Task: estimate the r2SCAN+rVV10 result for a short-circuited Pt(001)/PbTiO3(001)/Pt(001) capacitor with a tetragonal P4mm film (17 cation planes thick, ending in PbO, fcc Pt strained to fit the film, abrupt single-domain model, with Ca in place of all the outermost cations at its top interface, polarized away from the top interface) (remark: not checked against measurements).
Answer: zero-field P_⊥ of the film-center structure 83.4 μC/cm², mid-film electric displacement 82.4 μC/cm², out-of-plane lattice strain in the center of the film relative to bulk under the same in-plane strain -1.1 % and mean out-of-plane polar shift between the cation and anion sublattices in the bulk 0.41 Å

Q: What does ωB97M-V//ωB97X-D3(BJ) give for dissociative electron attachment to gas-phase CF3CH2CH3 producing CF3CH2⁻ and CH3 (parent molecule: 1,1,1-trifluoropropane) (remark: not checked against measurements)?
A: The thermodynamic threshold (T = 0 K) is 2.52 eV.

Q: What does PBEsol give for tetragonal Li2Ca2Ta3O10 [I4/mmm] (r2SCAN-optimized geometry)?
A: The average carrier speed at the Fermi level is 5.33 ×10⁵ m/s.

Task: estimate the PBE0-D3(BJ) on r2SCAN+rVV10 geometries result for the reaction Si-O + H2 → Si-H + H-O of one molecule with one Si-O bond in amorphous SiOCN with 11% H (modelled as Si40O40N18C10H14) (at one 1.63 Å bond picked as typical, with the attacked Si bonded to 2 O, 1 N and 1 C, and the leaving O to 2 Si at an angle of 126° to the bond) (remark: the same calculation in r2SCAN+rVV10 missed its lab check on reaction energies; the glass is a bond-switching model; the attacked bond doesn't fully break).
Answer: net reaction energy E_rxn (reference: molecule in vacuum and empty glass matrix, negative values favorable) 1.98 eV

Task: estimate the transition-state theory on rev-vdW-DF2//r2SCAN+rVV10 result for tetrakis(dimethylamido)hafnium adsorbed on a full inhibitor layer of bis(dimethylamino)dimethylsilane (bound by SiMe2(NMe2)2 → SiC6H17N2* + ½ H2; 2.0 per nm²), less one molecule per cell, on clean molybdenum (110) surface (1.54 nm² supercell, gas pressure 10 Pa) (remark: not checked against measurements; the inhibitors move aside, over an unknown barrier; with estimated vibrations).
Answer: base-10 logarithm of the equilibrium fractional coverage of the intact adsorbate at 250 °C, without reactions -8.0

Task: estimate the LAK on r2SCAN geometries result for an O atom (bonded to 4 In; 2.95 Å from the defect) (the lower in coupling of 2 such) at interstitial H (charge -1; as H on metal; nearest metals In at 1.8 Å, In at 1.9 Å, In at 2.8 Å, In at 2.9 Å and In at 3.5 Å) in In2O3 in the amorphous state (remark: such values missed their lab check; a learned potential made the glass; usually not the lowest form at this charge).
Answer: electric quadrupole coupling constant C_Q of the O-17 nucleus -1.77 MHz

Task: estimate the r2SCAN + Kubo-Greenwood on PBEsol geometries result for C atoms randomly occupying interstitial sites in hexagonal Ti [P63/mmc] (defect-to-lattice-site ratio 3.1:100, frozen ions, orientationally averaged) (remark: not checked against measurements; the extrapolation to zero broadening is over 20% unsure).
Answer: residual electrical resistivity 43.4 μΩ cm and ρ_res/c (c = defect concentration) 14 μΩ cm per % of sites

Q: What does RPBE//rev-vdW-DF2 give for the reaction CH3CH* → CH3C* + H* on Si-terminated TaSi2(10-12) (remark: not checked against measurements)?
A: The reaction energy with each species adsorbed separately is -0.05 eV.

Q: What does HISS + one-dimensional multiphonon theory with HSE06 coupling give for V_Zn in wurtzite ZnO [P63mc] (total spin moment of 1 μB in the -1 charge state and 0 μB in the -2 charge state) (remark: such values missed their lab check badly, and real capture can be far faster)?
A: The direct non-radiative multiphonon capture cross-section for electrons at 300 K, defect initially in charge state -1 is 1.8e-19 cm².

Q: What does r2SCAN+rVV10 on rescaled rev-vdW-DF2 geometries give for Pt-substituted Al3Ta(110) (Al-terminated, one Al → Pt, site depth 4.0 Å) (remark: the same calculation in rev-vdW-DF2 missed its lab check on pure metals)?
A: The substitution energy of Pt for Al relative to bulk Pt and bulk Al is 0.11 eV.

Task: estimate the one-shot HSE06 on r2SCAN+rVV10 orbitals and geometries result for a free-standing (111) slab of cubic (Fm-3m) HfO2 with 2 cation layers (no adsorbates) (remark: not checked against measurements).
Answer: surface formation energy (mean of both faces) 1.0 J m-2, energy difference E − E_m (m: bulk monoclinic P21/c phase) 890.7 meV per cation and E(parent bulk) − E(monoclinic P21/c bulk) 238.1 meV per cation

Q: What does rev-vdW-DF2//r2SCAN+rVV10 give for the reaction [C5H9O2]* + MoO2Cl2 → Cl* + [C5H9O2]MoO2Cl at a full inhibitor layer of pivalic acid (bound by tBuCOOH + OH* → C5H9O2* + H2O; 2.8 per nm²), less one molecule per cell, on a-SiO2 with an OH site density of 4.1 sites/nm² (1.45 nm² surface unit cell) (remark: not checked against measurements; one patch of a glass that a learned potential made; the slab has a lower form)?
A: The E_TS − E(separated reactants) is 1.02 eV, the activation barrier relative to the adsorbed state is 1.48 eV, the ΔE_r for forming the adsorbed products from the non-interacting reactants is 0.66 eV and the overall reaction energy, separated reactants to separated products is 0.40 eV.

Q: What does CCSD(T)//ωB97X-D3(BJ) give for the appearance of H⁺ from gaseous TiH2Cl under electron impact (co-products: TiHCl + 2 e⁻) (remark: not checked against measurements)?
A: The thermodynamic threshold (T = 0 K) is 16.22 eV.

Q: What does r2SCAN on HSE06 geometries give for Ni_Si in 4H-SiC (4H polytype, charge +1, spin 1/2, on the hexagonal site of Si, about Cs symmetry, nucleus: Si with 4 C at 1.87 to 1.90 Å, 3.13 Å from the atom with the most spin) (remark: the isotropic part lacks core polarization)?
A: The Si-29 contact hyperfine constant is -14.8 MHz and the anisotropic ²⁹Si hyperfine constant b (A∥ = a + 2b) is -1.97 MHz.

Task: estimate the ωB97M-V/SMD//B3LYP-D4 result for intermediate IM2 in the Si-N bond-breaking reaction of OH⁻(aq) with the SiCN model cluster Si(NH2)3-N(CH3)2 (3 further explicit waters, etchant at 1 mol/L, associative path; at this point: adduct).
Answer: Wiberg bond index (WBI) for the Si-N bond to the departing group 0.33, partial charge on the central Si from IAO population analysis 1.71 e, IAO partial charge of the leaving nitrogen atom -0.49 e and Wiberg bond order of the new Si–O bond 0.58

Q: What does r2SCAN give for an In atom (neighbours O at 2.02, 2.11 and 2.21 Å; H at 1.75 Å; nearest metal In at 3.19 Å; 1.75 Å from the defect) at an O vacancy holding one H (charge -1; as H on metal; the missing O was bonded to 3 In and 1 Ga; nearest metals In at 2.2 Å, In at 2.2 Å, Ga at 2.6 Å, In at 2.9 Å and In at 3.0 Å) in amorphous InGaZnO_x (In/Ga/Zn molar ratio 4/1/1) (remark: such values missed their lab check, which had only other elements; a learned potential made the glass; metals trap two of the electrons, and in HSE06 such forms are almost never as stable as charge +1; includes a lasting rearrangement of the glass)?
A: The ¹¹⁵In NQCC (C_Q) is -389 MHz and the asymmetry η_Q of the quadrupole coupling tensor is 0.76.

Task: estimate the PBEsol result for La-doped polar orthorhombic Hf0.5Zr0.5O2 (Pca2₁) with La on 6.25% of cation sites and charge-compensating vacancies on 1.56% of O sites ((111)-oriented film, ε = -3% (biaxial), one Hf15Zr15La2O63 special quasirandom structure, monodomain, x1 along the long cell axis, x3 along P referenced to fluorite) (remark: not checked against measurements).
Answer: piezoelectric modulus e33 -2.06 C/m2, piezoelectric modulus e31 -0.55 C/m2, piezoelectric modulus e32 -1.98 C/m2, piezoelectric modulus e15 0.12 C/m2 and piezoelectric modulus e24 0.91 C/m2

Task: estimate the scalar-relativistic ωB97M-V result for the isolated neutral H–P diatomic system (lowest electronic state found, relative to the separated-atom limit) (remark: not checked against measurements).
Answer: interaction energy at a separation of 1.2 Å -2.545 eV

Q: What does optB88-vdW//r2SCAN+rVV10 give for the reaction HfCl4 → HfCl3* + Cl* at a full inhibitor layer of 3-hexyne (bound by hexyne → C6H9* + H*; 2.6 per nm²), less one molecule per cell, on clean TiSi2(001) with the C54 structure (1.57 nm² surface unit cell) (remark: not checked against measurements; the slab has a lower form)?
A: The ΔE_r for forming the adsorbed products from the non-interacting reactants is -2.70 eV.

Q: What does r2SCAN give for interstitial sulfur at an asymmetric 70° grain boundary in hexagonal close-packed ruthenium, boundary planes (10 -6 -4 1)/(8 -6 -2 -9) (rank 2 among 76 sites, lowest MLIP energy first, solute density 0.99 nm⁻²) (remark: not checked against measurements; the solute changed the boundary's structure)?
A: The solute segregation energy with respect to the most stable solute site in bulk Ru (negative for attraction) is -2.77 eV.

Q: What does HSE06//r2SCAN+rVV10 give for the removal of one surface atom as SiF3(g) on HF-covered Si(111):H (one H atop each top-layer Si atom, 5.2 adsorbed HF per nm²) (surface unit cell of 1.15 nm²) (remark: not checked against measurements; a rebuilt layer, which a real surface needn't reach; an upper bound)?
A: The ΔE_rem (minimum over sites found, any ligands supplied by the surface) is 3.28 eV.

Task: estimate the HSE06 on r2SCAN geometries result for an O atom (bonded to 2 In and 2 Zn; 2.27 Å from the defect) at interstitial H (charge +1; as a hydroxyl; nearest metals In at 2.4 Å, In at 2.5 Å, In at 2.6 Å, Ga at 3.1 Å and In at 3.1 Å) in amorphous InGaZnO_x (In/Ga/Zn molar ratio 3/1/1) (remark: such values missed their lab check; a learned potential made the glass).
Answer: electric quadrupole coupling constant C_Q of the O-17 nucleus -3.39 MHz

Q: What does HSE06 on r2SCAN geometries give for a Zn atom (bonded to 4 O; 3.29 Å from the defect) at an O vacancy (charge 0; the missing O was bonded to 2 Ga and 2 Zn; nearest metals Ga at 1.5 Å, Ga at 1.6 Å, Zn at 2.5 Å, Zn at 3.3 Å and Zn at 3.6 Å) in a-InGaZnO4 at a low density of 5.24 g/cm³ (remark: such values missed their lab check; a learned potential made the glass)?
A: The ⁶⁷Zn quadrupolar coupling constant C_Q is 42.2 MHz.

Task: estimate the r2SCAN+rVV10 result for the etch step CCl4(g) → CCl3 (near the surface, with no covalent bond to it) + Cl (on 1 Ti), where the CCl3 is held as a cation (CCl4 breaking its C-Cl bond) on clean anatase TiO2(101) (surface unit cell of 1.16 nm²) (remark: the saddle may be that of another motion).
Answer: Bader charge on the reacting Ti atom in the transition state 2.32 e, Bader charge on the reacting O atom in the transition state -1.08 e, Bader charge on the reacting C atom in the transition state 0.48 e and Bader charge on the reacting Cl atom in the transition state -0.65 e